Simulation summary

harmonic transition-state theory on r2SCAN+rVV10//rev-vdW-DF2 predicts that the reaction Ir(CH2CHCHCH2)(Cp)* + O* → Ir(CH2CHCHCH)(Cp)* + OH* on Ir(100) (remark: the same calculation in rev-vdW-DF2 missed its lab check on barriers; the path may rise further; a lower path, on which other bonds change too, may exist; only an estimate, as no saddle converged) has a log10(k_f/s⁻¹) at 200 °C, per site at unit coverages of 5.7, a log10(k_f/s⁻¹) at 300 °C, per site at unit coverages of 6.8, a log10(k_f/s⁻¹) at 400 °C, per site at unit coverages of 7.6 and a common logarithm of the rate constant of the back reaction in s⁻¹ per site, at 300 °C and unit coverages of -28.1.